compound  system  method  remark  forward barrier Ea,fwd, referenced to the adsorbed reactant [eV]
surface step Rh(hfac)* → Rh(CF3C(O)CC(CF3)O)* + H* on Rh(100)  hfac: hexafluoroacetylacetonate  r²SCAN+rVV10//rev-vdW-DF2  the same calculation in rev-vdW-DF2 missed its lab check; a bond is so stretched that an adsorbate may be little more than its pieces; the barrier may be far too high, as the path may not begin at the reactant's lowest pose  0.86